DFT results

Formula & Symmetry & Theory & Result \\
\hline
triclinic Cs$_{2}$PSe$_{5}$ & P-1, No. 2 & r²SCAN+rVV10 & shear modulus of elasticity 7.0 GPa; E 18.1 GPa; ν 0.28; crystal density 4.15 g/cm^3; bulk modulus under hydrostatic loading 13.8 GPa; A^U 1.1 \\
double perovskite Pr$_{2}$MgIrO$_{6}$ & - & r²SCAN & zz component of the Mg electric-field-gradient tensor in its principal axis system 0.62 ×10²¹ V/m²; asymmetry parameter of the electric field gradient at Mg 0.45; unsigned quadrupole coupling constant (QCC) of Mg 2.98 MHz; highest NQR transition frequency for Mg 0.863 MHz \\
monoclinic BaTiGeO$_{5}$ & C2/c, No. 15 & r²SCAN & average net Bader charge per Ba atom 1.62 e; average net Bader charge per Ti atom 2.38 e; average net Bader charge per Ge atom 2.44 e; average net Bader charge per O atom -1.29 e \\
hexagonal TiNiAl & P-62m, No. 189 & r²SCAN & plasma frequency 2.32 eV; root-mean-square Fermi velocity 2.32 ×10⁵ m/s; interconnect figure of merit ρλ 24.5 ×10⁻¹⁶ Ω m²; smallest principal plasma frequency 0.75 eV; maximum Drude plasma frequency 3.87 eV; resistivity scaling figure of merit ρλ for the best axis 9.10 ×10⁻¹⁶ Ω m² \\
orthorhombic Sc$_{2}$NiPt$_{2}$Cu & Ibam, No. 72 & r²SCAN & interband contribution to ε$_{2}$ at 0.5 eV 49; interband contribution to ε$_{2}$ at 0.75 eV 64; interband contribution to ε$_{2}$ at 1 eV 39; interband contribution to ε$_{2}$ at 1.25 eV 30; interband contribution to ε$_{2}$ at 1.5 eV 28; interband contribution to ε$_{2}$ at 2 eV 27 \\
Ca2AlTiO5 & No. 9 & r²SCAN+U & magnetic Curie temperature 27 K; mean-field ordering temperature 55 K; asymptotic Curie temperature 55 K; spin-wave bandwidth 54 meV; spin stiffness D 26 meV Å²; A$_{ex}$ 0.09 pJ/m \\
Y6Ge3TeSe2 & C2/m & HSE & bandgap calculated with spin–orbit coupling (SOC) 0.00 eV \\
monoclinic BaAg$_{3}$Sn$_{2}$ & C2/m, No. 12 & r²SCAN & electron occupation of the 5p subshell per tin atom 3.4; occupied Sn 5p band centre relative to E$_{F}$ -2.26 eV \\
Pd5Sn & Cmmm & r²SCAN & first-neighbor distance r(Pd–Pd) 2.77 angstrom; minimum palladium–tin bond distance d$_{min}$ 2.77 angstrom \\
LaY(PO4)2 & P-3m1 & r²SCAN & zz component of the P electric-field-gradient tensor in its principal axis system -2.03 ×10²¹ V/m²; asymmetry parameter of the electric field gradient at P 0.00 \\
cubic NbSi & P2$_{1}$3, No. 198 & r²SCAN & reflectance at 450 nm 47 %; reflectance at 550 nm 50 %; reflectance at 633 nm 54 %; reflectance at 650 nm 54 % \\
monoclinic Mg$_{2}$CoTa$_{2}$O$_{8}$ & C2/c, No. 15 & HSE & theoretical smallest direct band-gap energy E$_{g}$,dir 4.50 eV; bandgap calculated with spin–orbit coupling (SOC) 4.33 eV \\